Computed values

According to HSE, SrNi₂Ga₂ in I4/mmm (remark: doubtful: it relaxed to a cell whose proportions differ from the given one's by over 8%) has a volume of 18.5 Å³ per atom.